Relaxed structures from a DFT study of an O vacancy near the interface of HfO2 on Ge(001)

They can include metastable forms and reference structures, such as a clean host or a free molecule. Learned potentials proposed many of the starting structures, and made any amorphous part.

A periodic cell (Ge88H4Hf37O85, charge -1, net moment 1 μB), relaxed in r2SCAN:
214
Lattice="11.3521 0 0 0 11.3521 0 -0.0988 -0.4446 27.7928" pbc="T T T"
Ge 0.289 2.425 0.476
Ge 8.1 5.498 0.544
Ge 5.816 7.93 0.518
Ge 11.063 8.735 0.46
Ge 2.611 0.051 0.608
Ge 5.066 3.204 0.639
Ge 3.248 4.968 0.638
Ge 8.761 11.252 0.692
Ge 9.78 6.994 1.686
Ge 7.044 9.759 1.719
Ge 4.165 1.357 1.937
Ge 1.413 4.061 1.939
Ge 4.152 6.855 1.941
Ge 6.879 4.054 2.04
Ge 1.272 9.87 1.969
Ge 10.047 1.364 2.082
Ge 11.247 5.572 3.162
Ge 5.625 11.196 3.199
Ge 2.735 8.377 3.272
Ge 8.442 8.384 3.251
Ge 2.733 2.647 3.446
Ge 8.447 2.713 3.364
Ge 5.585 5.558 3.466
Ge 11.324 11.221 3.518
Ge 7.028 1.222 4.705
Ge 9.873 4.194 4.715
Ge 1.313 6.937 4.672
Ge 4.201 9.806 4.68
Ge 4.155 4.097 4.818
Ge 7.044 7.012 4.761
Ge 9.825 9.763 4.773
Ge 1.377 1.284 4.903
Ge 11.277 8.339 6.141
Ge 5.625 2.663 6.152
Ge 11.272 2.757 6.186
Ge 2.718 5.544 6.155
Ge 8.466 5.598 6.164
Ge 5.604 8.41 6.15
Ge 2.829 11.196 6.205
Ge 8.42 11.201 6.17
Ge 7.039 4.133 7.534
Ge 4.156 6.973 7.54
Ge 1.357 9.764 7.546
Ge 4.235 1.273 7.628
Ge 9.845 1.301 7.561
Ge 1.338 4.153 7.632
Ge 9.887 6.966 7.631
Ge 7.025 9.799 7.603
Ge 5.584 5.543 8.935
Ge 11.287 11.203 8.933
Ge 2.8 2.728 9.008
Ge 8.467 2.759 8.972
Ge 2.745 8.36 8.986
Ge 8.487 8.427 9.025
Ge 5.626 11.185 9.042
Ge 11.275 5.547 9.077
Ge 1.348 1.262 10.334
Ge 7.082 1.306 10.348
Ge 7.018 6.966 10.329
Ge 4.2 4.176 10.448
Ge 4.166 9.742 10.417
Ge 9.867 4.111 10.498
Ge 1.337 7 10.47
Ge 9.928 9.843 10.481
Ge 2.718 -0.168 11.756
Ge 8.582 0.051 11.824
Ge -0.015 2.618 11.833
Ge 5.67 2.686 11.753
Ge 8.399 5.621 11.813
Ge 5.613 8.312 11.801
Ge 2.751 5.605 11.886
Ge -0.01 8.431 11.97
Ge 7.05 9.938 12.979
Ge 4.095 1.341 13.07
Ge 7.116 4.044 13.196
Ge 1.348 4.099 13.238
Ge 9.844 6.985 13.311
Ge 4.26 6.904 13.364
Ge 1.367 9.956 13.416
Ge 10.053 1.249 13.473
Ge 5.513 -0.137 14.331
Ge 10.796 5.048 14.438
Ge 9.069 3.247 14.521
Ge 5.309 4.985 14.518
Ge 8.162 8.405 14.451
Ge 3.172 8.755 14.594
Ge 2.784 2.654 14.676
O 6.747 7.343 14.676
Ge 0.432 0.286 15.116
O 4.279 3.623 15.214
O 4.428 10.019 15.19
H 6.3 0.578 15.448
H 11.222 5.294 15.876
O 6 5.262 16.145
O 8.16 8.877 16.197
O 8.724 3.068 16.268
O 3.226 5.702 16.305
O 2.698 8.465 16.25
O 10.981 10.805 16.492
O 8.562 5.988 16.665
Hf 6.74 7.196 16.711
O 0.186 7.801 16.928
O 5.075 8.026 17.276
O 4.43 0.715 17.386
Hf 1.997 6.829 17.396
Hf 4.244 9.818 17.422
O 2.251 10.692 17.386
O 8.304 0.556 17.532
O 5.875 3.035 17.455
Hf 7.599 4.241 17.452
Hf 4.272 4.493 17.5
O 2.565 3.212 17.77
O 6.245 10.39 17.767
O 0.425 5.583 17.935
Hf 0.522 9.595 17.907
Hf 6.359 1.15 17.998
Hf 2.592 1.184 18.079
Hf 9.974 6.793 18.095
Hf 8.319 9.897 18.059
O 5.92 5.588 18.472
O 7.743 7.778 18.484
O 10.015 8.82 18.544
Hf 9.788 1.605 18.626
O 0.574 1.433 18.667
O 2.98 5.57 18.806
O 10.525 3.587 18.925
O 2.008 8.254 18.858
O 8.065 2.733 18.981
O 8.459 5.286 18.959
Hf 1.114 4.052 19.082
O 9.837 -0.243 19.4
O 4.083 9.902 19.495
O 0.996 10.354 19.806
O 5.808 0.926 19.892
O 4.325 3.692 19.941
Hf 6.915 6.541 19.887
O 2.967 1.072 20
O 7.593 10.143 19.997
O 10.312 6.511 20.06
Hf 9.177 4.077 20.459
O 5.977 8.188 20.546
Hf 2.474 9.14 20.67
Hf 5.693 10.268 20.688
Hf 0.82 0.837 20.775
O 10.079 1.883 20.785
O 1.284 2.844 20.802
O 1.364 5.321 20.788
Hf 3.463 5.415 20.794
Hf 4.54 2.079 21.032
Hf 9.191 10.345 21.181
O 7.956 5.551 21.317
O 3.369 7.35 21.282
O 5.425 5.794 21.479
O 10.523 4.489 21.908
Hf 10.901 6.714 21.918
O 9.392 8.504 21.939
O 8.098 3.148 22.046
O 0.85 8.36 21.975
O 4.132 9.582 22.038
O 1.946 10.903 22.067
O 10.823 -0.207 22.18
O 5.386 0.357 22.324
O 8.221 0.264 22.419
Hf 5.126 7.753 22.377
Hf 1.047 3.978 22.502
O 3.087 4.449 22.547
O 3.243 1.803 22.561
O 5.387 3.187 22.654
Hf 6.803 4.611 22.707
O 6.74 9.307 22.73
Hf 9.535 1.887 22.792
O 0.263 2.096 23.237
Hf 3.568 -0.086 23.359
O 0.836 5.871 23.423
O 6.733 6.779 23.388
Hf 0.6 9.829 23.352
O 9.54 6.458 23.472
Hf 8.325 8.165 23.729
Hf 6.7 -0.214 23.899
Hf 3.8 3.27 24.033
O 4.554 7.513 24.318
O 2.416 9.759 24.251
O 9.449 3.376 24.436
O 10.336 9.03 24.397
O 9.426 0.906 24.644
O 1.756 3.691 24.586
O 7.26 4.676 24.666
O 4.943 10.475 24.694
O 2.963 1.394 24.949
O 6.86 1.565 24.919
O 7.99 9.89 24.934
O 0.337 -0.181 25.035
O 4.707 4.775 24.992
Hf 0.988 1.746 25.136
Hf 9.244 5.37 25.119
Hf 5.989 6.308 25.312
Hf 1.414 5.717 25.389
O 8.069 7.031 25.537
Hf 3.596 8.828 25.601
Hf 9.798 10.545 25.608
Hf 8.442 2.275 25.808
O 2.159 7.485 25.811
O 10.959 5.673 26.079
O 10.974 2.329 26.622
O 5.182 7.822 26.674
O 8.551 4.094 26.946
O 2.439 4.809 26.891
H 0.286 7.921 26.943
O 8.572 0.487 27.026
H 5.448 2.357 27.028
O 3.287 9.972 27.217
O 1.443 0.841 27.587
O 6.624 6.024 27.611
O 9.877 9.684 27.595

A periodic cell (Ge88H4Hf37O85, charge +2), relaxed in HSE06:
214
Lattice="11.3521 0 0 0 11.3521 0 -0.0988 -0.4446 27.7928" pbc="T T T"
Ge 10.983 8.839 0.443
Ge 0.411 2.468 0.493
Ge 5.799 7.969 0.549
Ge 2.644 0.033 0.648
Ge 3.292 5.037 0.591
Ge 8.081 5.543 0.602
Ge 8.667 0.038 0.71
Ge 5.086 3.255 0.693
Ge 9.756 7.064 1.697
Ge 7.02 9.82 1.738
Ge 1.462 4.139 1.929
Ge 4.166 1.393 1.958
Ge 10.059 1.455 2.044
Ge 4.138 6.899 1.964
Ge 1.243 9.899 1.971
Ge 6.878 4.111 2.107
Ge 11.245 5.625 3.139
Ge 5.614 11.24 3.222
Ge 2.705 8.413 3.275
Ge 8.422 8.446 3.262
Ge 2.754 2.723 3.449
Ge 8.463 2.762 3.376
Ge 5.571 5.621 3.494
Ge 11.301 11.287 3.49
Ge 7.034 1.267 4.704
Ge 9.873 4.254 4.71
Ge 1.297 6.973 4.669
Ge 4.171 9.854 4.677
Ge 4.165 4.151 4.835
Ge 7.029 7.078 4.775
Ge 9.818 9.824 4.759
Ge 1.36 1.349 4.875
Ge 5.634 2.709 6.144
Ge 2.704 5.588 6.145
Ge 11.261 8.388 6.117
Ge 2.802 -0.097 6.183
Ge 11.255 2.805 6.178
Ge 8.451 5.645 6.155
Ge 5.58 8.471 6.155
Ge 8.415 11.245 6.164
Ge 7.036 4.172 7.535
Ge 4.136 7.022 7.528
Ge 1.327 9.82 7.519
Ge 4.221 1.33 7.595
Ge 9.823 1.346 7.556
Ge 1.333 4.194 7.609
Ge 9.867 7.019 7.603
Ge 7.01 9.859 7.598
Ge 11.255 -0.11 8.922
Ge 5.562 5.582 8.911
Ge 5.616 -0.082 9.019
Ge 2.784 2.764 8.983
Ge 8.443 2.782 8.985
Ge 11.26 5.586 9.021
Ge 2.722 8.429 8.953
Ge 8.463 8.466 9.003
Ge 1.358 1.271 10.306
Ge 7.009 6.988 10.293
Ge 7.035 1.363 10.399
Ge 9.891 4.136 10.449
Ge 4.192 4.195 10.419
Ge 1.289 7.062 10.4
Ge 4.157 9.828 10.354
Ge 9.89 9.881 10.462
Ge 8.415 5.62 11.736
Ge 5.583 8.387 11.695
Ge 2.736 -0.096 11.764
Ge 8.5 0.022 11.843
Ge 11.302 2.569 11.802
Ge 5.594 2.739 11.831
Ge 2.708 5.645 11.773
Ge 11.304 8.464 11.928
Ge 6.925 9.957 13.025
Ge 1.132 4.272 13.098
Ge 4.006 1.433 13.188
Ge 7.155 4.072 13.168
Ge 4.135 7.038 13.172
Ge 9.788 7.027 13.239
Ge 1.399 9.93 13.342
Ge 9.955 1.292 13.443
Ge 5.759 5.65 14.307
Ge 5.408 -0.093 14.417
Ge 8.088 8.361 14.424
Ge 10.645 5.137 14.482
Ge 9.03 3.26 14.576
Ge 3.144 8.764 14.619
O 6.782 7.125 14.719
Ge 0.257 0.102 14.926
Ge 2.636 3.962 15.018
O 4.389 9.993 15.239
H 6.276 0.562 15.502
O 4.045 3.176 15.551
H 11.236 5.362 15.864
O 2.741 5.374 16.025
O 5.617 5.36 16.056
O 2.76 8.268 16.239
O 8.056 8.705 16.17
O 8.744 2.963 16.288
O 11.034 10.681 16.381
O 8.567 5.846 16.745
Hf 6.733 7.007 16.859
O 0.209 7.719 17
O 5.162 8.012 17.344
O 2.298 10.631 17.312
O 6.065 2.997 17.392
Hf 1.982 6.729 17.433
O 4.456 0.729 17.503
Hf 4.397 4.216 17.492
Hf 4.278 9.769 17.502
Hf 7.809 4.134 17.646
O 8.402 0.415 17.723
O 6.249 10.396 17.655
O 2.494 3.135 17.758
Hf 0.591 9.534 17.889
O 0.45 5.48 18
Hf 8.205 9.736 17.988
Hf 2.592 1.098 18.113
Hf 6.415 1.099 18.063
Hf 10.03 6.81 18.209
O 6.196 5.469 18.391
O 10.008 8.95 18.417
O 7.802 7.684 18.546
O 0.539 1.465 18.616
O 3.403 5.7 18.551
Hf 9.776 1.518 18.803
O 10.352 3.502 18.887
O 2.034 8.188 18.854
Hf 0.959 3.771 19.041
O 8.001 2.63 19.103
O 8.631 5.292 19.155
O 4.157 9.828 19.556
O 4.402 3.576 19.687
O 1.147 10.315 19.736
O 10.178 -0.173 19.789
O 5.841 0.821 19.923
O 2.953 1.027 20.005
Hf 6.979 6.443 20
O 7.654 10.107 19.951
O 10.513 6.869 20.087
O 1.558 5.073 20.51
Hf 9.149 3.956 20.644
Hf 3.546 5.344 20.593
O 6.053 8.109 20.621
Hf 2.486 9.066 20.725
Hf 0.696 0.674 20.787
O 1.15 2.674 20.81
Hf 5.762 10.189 20.815
O 9.989 1.976 20.907
Hf 4.54 2.009 20.966
O 3.364 7.242 21.264
Hf 9.145 10.286 21.274
O 5.458 5.726 21.431
O 7.95 5.463 21.46
O 10.629 4.661 21.746
Hf 10.856 6.811 22.024
O 0.846 8.423 22.091
O 9.368 8.458 22.064
O 4.092 9.485 22.089
O 1.887 10.874 22.107
O 10.74 -0.166 22.337
O 5.362 0.29 22.329
O 8.148 3.139 22.294
O 3.163 4.305 22.33
O 8.131 0.229 22.362
Hf 1.128 3.982 22.401
Hf 5.087 7.657 22.407
O 3.277 1.748 22.523
O 5.436 3.106 22.474
O 6.73 9.299 22.738
Hf 6.73 4.562 22.847
Hf 9.548 1.809 22.939
O 0.219 2.228 23.302
O 0.926 5.879 23.317
Hf 3.552 -0.106 23.379
O 6.732 6.713 23.454
Hf 0.557 9.884 23.491
O 9.559 6.43 23.593
Hf 8.3 8.126 23.838
Hf 6.711 -0.173 23.944
Hf 3.874 3.186 23.92
O 4.581 7.529 24.36
O 2.333 9.918 24.419
O 1.902 3.737 24.482
O 10.266 9.104 24.499
O 8.823 0.859 24.638
O 9.464 3.269 24.596
O 4.904 4.791 24.572
O 4.924 10.439 24.692
O 7.322 4.494 24.83
O 3.005 1.409 24.916
O 6.402 1.686 24.86
O 0.076 0.042 25.032
O 7.862 9.808 25.017
Hf 1.053 1.853 25.148
Hf 9.312 5.296 25.23
Hf 1.512 5.753 25.318
Hf 6.003 6.303 25.375
O 8.047 6.938 25.595
Hf 3.627 8.88 25.629
Hf 7.988 2.458 25.722
O 2.145 7.549 25.716
Hf 9.614 10.643 25.655
O 11.075 5.647 26.043
O -0.056 2.562 26.666
O 5.163 7.799 26.696
O 2.713 4.925 26.76
H 0.15 8 26.903
O 8.392 0.616 27.045
O 8.554 4.11 27.04
H 5.506 2.426 27.079
O 3.364 9.928 27.309
O 1.47 0.787 27.625
O 9.779 9.799 27.612
O 6.588 6.037 27.664

A periodic cell (Ge88H4Hf37O85, charge +1, net moment 1 μB), relaxed in HSE06:
214
Lattice="11.3521 0 0 0 11.3521 0 -0.0988 -0.4446 27.7928" pbc="T T T"
Ge 10.988 8.842 0.446
Ge 0.413 2.469 0.492
Ge 5.802 7.968 0.547
Ge 2.648 0.034 0.648
Ge 3.293 5.037 0.597
Ge 8.085 5.543 0.598
Ge 8.671 0.041 0.705
Ge 5.088 3.257 0.696
Ge 9.759 7.066 1.697
Ge 7.024 9.821 1.738
Ge 1.462 4.138 1.933
Ge 4.169 1.394 1.96
Ge 10.06 1.456 2.045
Ge 4.141 6.902 1.966
Ge 1.246 9.903 1.975
Ge 6.882 4.114 2.108
Ge 11.248 5.628 3.144
Ge 5.618 11.241 3.226
Ge 2.709 8.416 3.28
Ge 8.426 8.448 3.264
Ge 8.467 2.764 3.38
Ge 2.757 2.724 3.454
Ge 5.575 5.625 3.497
Ge 11.303 11.291 3.496
Ge 7.036 1.271 4.71
Ge 9.876 4.257 4.716
Ge 1.299 6.977 4.676
Ge 4.173 9.858 4.684
Ge 4.167 4.156 4.84
Ge 7.032 7.082 4.78
Ge 9.819 9.827 4.765
Ge 1.362 1.353 4.882
Ge 11.263 8.393 6.127
Ge 2.803 -0.094 6.193
Ge 5.635 2.714 6.151
Ge 11.26 2.813 6.187
Ge 2.708 5.593 6.154
Ge 8.455 5.652 6.162
Ge 5.584 8.478 6.163
Ge 8.416 11.25 6.174
Ge 7.039 4.178 7.541
Ge 4.136 7.032 7.536
Ge 1.327 9.826 7.534
Ge 4.22 1.335 7.604
Ge 9.831 1.35 7.564
Ge 1.334 4.204 7.623
Ge 9.868 7.027 7.615
Ge 7.01 9.867 7.612
Ge 11.257 -0.105 8.94
Ge 5.565 5.591 8.916
Ge 5.614 -0.072 9.033
Ge 2.779 2.766 8.995
Ge 8.449 2.789 8.99
Ge 11.266 5.602 9.04
Ge 2.726 8.436 8.97
Ge 8.473 8.482 9.018
Ge 1.356 1.28 10.331
Ge 7.009 7.003 10.297
Ge 7.051 1.363 10.403
Ge 4.192 4.203 10.42
Ge 1.285 7.084 10.43
Ge 4.145 9.85 10.377
Ge 9.898 4.141 10.46
Ge 9.891 9.892 10.491
Ge 8.419 5.635 11.737
Ge 5.582 8.402 11.703
Ge 2.706 -0.105 11.805
Ge 11.275 2.555 11.828
Ge 5.613 2.752 11.817
Ge 2.71 5.649 11.782
Ge 8.528 0.066 11.873
Ge -0.008 8.52 11.977
Ge 6.936 9.976 13.021
Ge 1.132 4.267 13.095
Ge 4.027 1.45 13.164
Ge 7.162 4.086 13.167
Ge 9.806 7.042 13.229
Ge 4.117 7.067 13.178
Ge 10.033 1.217 13.518
Ge 1.301 10.067 13.463
Ge 5.753 5.669 14.29
Ge 5.408 -0.084 14.415
Ge 8.098 8.37 14.414
Ge 9.04 3.221 14.546
Ge 10.632 5.13 14.466
Ge 3.092 8.811 14.6
O 6.785 7.137 14.712
Ge 2.623 3.93 15.029
Ge 0.459 0.379 15.239
O 4.385 10.002 15.239
H 6.276 0.571 15.505
O 4.041 3.162 15.568
H 11.231 5.367 15.843
O 2.746 5.346 16.043
O 5.627 5.356 16.043
O 2.777 8.252 16.224
O 8.066 8.705 16.168
O 8.74 2.971 16.275
O 11.014 10.734 16.504
O 8.567 5.849 16.746
Hf 6.735 7.009 16.847
O 0.2 7.725 17.003
O 5.156 7.993 17.349
O 2.295 10.599 17.336
O 6.052 2.99 17.395
Hf 1.982 6.74 17.423
O 4.451 0.709 17.482
Hf 4.389 4.23 17.476
Hf 4.271 9.748 17.484
Hf 7.798 4.126 17.626
O 8.386 0.415 17.711
O 6.247 10.375 17.662
O 2.501 3.143 17.77
Hf 0.548 9.544 17.902
Hf 6.403 1.086 18.042
O 0.452 5.482 18.002
Hf 8.214 9.735 17.977
Hf 2.586 1.097 18.069
Hf 10.029 6.79 18.204
O 6.185 5.465 18.383
O 7.786 7.681 18.541
O 9.989 8.911 18.466
O 0.549 1.473 18.633
O 3.392 5.701 18.556
Hf 9.782 1.515 18.77
O 10.364 3.501 18.884
O 2.039 8.172 18.865
Hf 0.969 3.776 19.042
O 8.013 2.631 19.09
O 8.621 5.28 19.142
O 4.156 9.821 19.551
O 4.399 3.584 19.697
O 10.172 -0.174 19.761
O 1.133 10.301 19.752
O 5.836 0.82 19.909
O 7.653 10.106 19.946
O 2.951 1.029 19.971
Hf 6.974 6.436 19.984
O 10.499 6.826 20.093
O 1.552 5.079 20.523
Hf 9.153 3.95 20.628
Hf 3.542 5.346 20.591
O 6.053 8.105 20.618
Hf 2.49 9.059 20.708
Hf 0.702 0.68 20.77
O 1.164 2.678 20.816
Hf 5.759 10.184 20.796
Hf 4.533 2.006 20.946
O 9.998 1.968 20.893
O 3.366 7.239 21.273
Hf 9.153 10.28 21.253
O 7.949 5.455 21.447
O 5.458 5.723 21.429
O 10.623 4.642 21.761
Hf 10.857 6.802 22.02
O 0.845 8.416 22.087
O 9.37 8.455 22.054
O 4.097 9.483 22.084
O 1.892 10.878 22.103
O 10.746 -0.169 22.321
O 5.37 0.283 22.32
O 8.147 3.129 22.279
O 3.162 4.308 22.337
O 8.142 0.217 22.355
Hf 1.126 3.979 22.405
Hf 5.092 7.655 22.401
O 3.282 1.742 22.512
O 5.435 3.102 22.467
O 6.733 9.287 22.741
Hf 6.735 4.555 22.833
Hf 9.553 1.804 22.92
O 0.223 2.219 23.304
O 0.925 5.876 23.323
Hf 3.558 -0.113 23.365
O 6.734 6.704 23.449
Hf 0.563 9.883 23.475
O 9.556 6.428 23.586
Hf 8.301 8.126 23.828
Hf 6.715 -0.18 23.931
Hf 3.876 3.183 23.91
O 4.585 7.525 24.358
O 2.339 9.909 24.408
O 1.902 3.733 24.487
O 10.268 9.103 24.488
O 8.84 0.857 24.629
O 9.467 3.271 24.585
O 4.9 4.783 24.584
O 4.929 10.436 24.686
O 7.324 4.489 24.82
O 3.009 1.404 24.907
O 6.415 1.676 24.852
O 0.087 0.032 25.03
O 7.867 9.807 25.013
Hf 1.057 1.846 25.146
Hf 9.311 5.295 25.221
Hf 1.512 5.749 25.319
Hf 6.004 6.299 25.369
O 8.047 6.936 25.589
Hf 3.63 8.879 25.623
Hf 9.622 10.639 25.647
Hf 7.999 2.454 25.712
O 2.152 7.544 25.717
O 11.072 5.647 26.041
O -0.057 2.557 26.663
O 5.167 7.799 26.693
O 2.704 4.924 26.769
H 0.161 8.003 26.907
O 8.399 0.617 27.038
O 8.555 4.108 27.033
H 5.506 2.427 27.081
O 3.361 9.929 27.303
O 1.476 0.791 27.624
O 9.784 9.8 27.608
O 6.591 6.036 27.661

A periodic cell (Ge88H4Hf37O85), relaxed in HSE06:
214
Lattice="11.3521 0 0 0 11.3521 0 -0.0988 -0.4446 27.7928" pbc="T T T"
Ge 0.297 2.393 0.49
Ge 8.113 5.491 0.538
Ge 5.833 7.926 0.51
Ge 11.093 8.69 0.475
Ge 2.606 0.02 0.619
Ge 5.058 3.189 0.638
Ge 3.252 4.952 0.661
Ge 8.808 11.184 0.696
Ge 9.794 6.964 1.688
Ge 7.057 9.74 1.72
Ge 4.161 1.336 1.931
Ge 1.413 4.034 1.947
Ge 4.168 6.849 1.93
Ge 6.885 4.043 2.02
Ge 1.278 9.849 1.984
Ge 10.056 1.335 2.084
Ge 11.251 5.549 3.156
Ge 8.452 8.361 3.242
Ge 5.632 11.184 3.182
Ge 8.449 2.697 3.337
Ge 2.749 8.362 3.261
Ge 2.732 2.62 3.443
Ge 5.601 5.551 3.443
Ge 11.337 11.208 3.519
Ge 1.32 6.925 4.644
Ge 7.03 1.217 4.676
Ge 9.869 4.175 4.694
Ge 4.207 9.796 4.662
Ge 9.832 9.752 4.745
Ge 4.164 4.089 4.771
Ge 7.049 7.001 4.752
Ge 1.377 1.264 4.909
Ge 5.623 2.66 6.105
Ge 2.737 5.537 6.102
Ge 8.467 5.579 6.145
Ge 11.284 8.332 6.101
Ge 5.61 8.41 6.132
Ge 8.432 11.2 6.123
Ge 11.262 2.744 6.167
Ge 2.833 11.172 6.196
Ge 9.829 1.291 7.539
Ge 7.02 4.12 7.501
Ge 4.158 6.962 7.501
Ge 1.353 9.736 7.529
Ge 4.238 1.282 7.581
Ge 1.358 4.151 7.559
Ge 9.891 6.971 7.581
Ge 7.039 9.818 7.556
Ge 8.426 2.742 8.941
Ge 5.583 5.545 8.902
Ge 11.28 11.194 8.897
Ge 5.65 -0.132 8.98
Ge 2.797 2.734 8.95
Ge 11.31 5.553 8.978
Ge 2.747 8.325 8.961
Ge 8.482 8.432 8.968
Ge 1.346 1.27 10.267
Ge 9.882 4.135 10.345
Ge 7.013 6.988 10.28
Ge 4.2 9.76 10.299
Ge 7.033 1.333 10.375
Ge 4.179 4.186 10.402
Ge 1.342 6.944 10.445
Ge 9.907 9.836 10.43
Ge 2.794 -0.139 11.626
Ge 11.284 2.649 11.696
Ge 8.484 5.657 11.677
Ge 5.59 8.344 11.73
Ge 8.507 -0.006 11.791
Ge 5.597 2.741 11.779
Ge 2.715 5.515 11.898
Ge -0.021 8.4 11.877
Ge 7.206 4.104 13.048
Ge 6.996 9.91 13.021
Ge 4.058 1.34 13.097
Ge 1.269 4.001 13.226
Ge 1.461 9.874 13.178
Ge 9.954 1.307 13.302
Ge 4.165 6.982 13.257
Ge 9.878 6.976 13.277
Ge 5.935 5.702 14.308
Ge 5.458 -0.139 14.374
Ge 10.789 5.038 14.432
Ge 2.12 2.029 14.469
Ge 9.042 3.282 14.467
Ge 8.235 8.423 14.483
Ge 0.367 0.171 14.601
Ge 3.166 8.812 14.6
O 6.819 7.28 14.688
O 4.32 10.096 15.227
H 6.262 0.546 15.493
H 11.23 5.301 15.861
O 5.995 5.287 16.034
O 2.608 2.204 16.104
O 8.561 3.106 16.156
O 2.551 8.451 16.165
O 8.108 8.899 16.21
O 11.262 10.923 16.175
O 3.17 5.631 16.471
O 8.557 6.039 16.666
Hf 6.684 7.221 16.832
O 0.054 7.982 17.048
O 5.1 8.257 17.134
Hf 7.526 4.28 17.399
Hf 1.955 6.961 17.429
O 4.486 0.699 17.548
O 5.744 3.155 17.528
O 8.172 0.598 17.553
O 2.27 10.745 17.563
Hf 4.216 9.976 17.659
Hf 4.143 4.59 17.802
O 0.397 5.684 17.837
Hf 0.45 9.819 17.895
Hf 2.521 1.383 17.955
Hf 9.959 6.764 18.134
Hf 8.241 9.924 18.129
Hf 6.36 1.289 18.157
O 2.456 3.45 18.276
O 6.265 10.433 18.315
O 5.878 5.791 18.386
O 7.706 7.832 18.504
Hf 9.81 1.59 18.631
O 10.053 10.886 18.62
O 0.58 1.322 18.685
O 2.02 8.437 18.844
O 8.035 2.779 18.899
O 10.502 3.55 18.896
O 8.342 5.33 18.932
O 2.954 5.851 18.987
O 10.028 8.607 19.014
Hf 0.965 4.346 19.279
O 4.124 9.975 19.654
Hf 6.874 6.59 19.942
O 2.936 1.182 20.005
O 10.37 6.08 20.043
O 0.714 10.314 19.98
O 5.897 1.064 20.053
O 4.372 3.839 20.054
O 8.043 10.264 20.177
Hf 9.156 4.166 20.417
O 10.064 1.556 20.648
O 6.061 8.289 20.554
Hf 2.515 9.196 20.72
Hf 9.968 9.859 20.679
Hf 0.96 0.948 20.841
O 1.214 2.959 20.818
Hf 5.964 10.356 20.757
O 1.347 5.467 20.993
Hf 3.456 5.503 20.955
Hf 4.491 2.127 21.09
O 7.955 5.602 21.31
O 3.374 7.453 21.377
O 5.439 5.895 21.472
O 9.431 8.306 21.837
O 10.507 4.375 21.923
Hf 10.914 6.616 21.946
O 0.759 8.356 21.925
O 8.115 3.177 21.957
O 4.203 9.66 22.063
O 1.961 10.879 22.067
O 10.758 10.993 22.212
O 5.362 0.431 22.397
Hf 5.172 7.878 22.423
O 8.061 0.439 22.592
O 3.188 1.834 22.593
Hf 1.009 3.949 22.6
Hf 9.454 1.753 22.711
O 5.351 3.243 22.714
O 3.046 4.484 22.655
Hf 6.825 4.611 22.696
O 6.737 9.365 22.729
O 0.302 1.972 23.137
Hf 3.586 -0.092 23.387
O 6.751 6.821 23.37
Hf 0.601 9.785 23.387
O 0.749 5.834 23.506
O 9.533 6.412 23.466
Hf 8.37 8.176 23.671
Hf 6.724 -0.15 23.958
Hf 3.774 3.287 24.109
O 2.449 9.695 24.209
O 4.573 7.513 24.323
O 9.455 3.369 24.43
O 10.334 8.971 24.375
O 1.678 3.654 24.64
O 7.252 4.708 24.63
O 9.587 0.911 24.681
O 4.906 10.48 24.744
O 8.019 9.884 24.912
O 2.903 1.39 24.968
O 0.386 -0.29 25.077
O 6.942 1.549 25.087
Hf 0.918 1.681 25.091
O 4.696 4.775 25.061
Hf 9.237 5.36 25.122
Hf 6.01 6.324 25.296
Hf 1.379 5.709 25.461
O 8.072 7.042 25.503
Hf 3.608 8.828 25.607
Hf 9.805 10.496 25.604
O 2.16 7.468 25.812
Hf 8.582 2.244 25.853
O 10.922 5.692 26.139
O 10.963 2.291 26.648
O 5.199 7.819 26.677
O 8.558 4.095 26.943
O 2.41 4.797 26.936
O 8.651 0.408 27.038
H 5.428 2.334 27.028
H 0.375 7.882 26.989
O 3.273 9.935 27.24
O 1.422 0.794 27.631
O 6.663 6.043 27.624
O 9.898 9.605 27.604
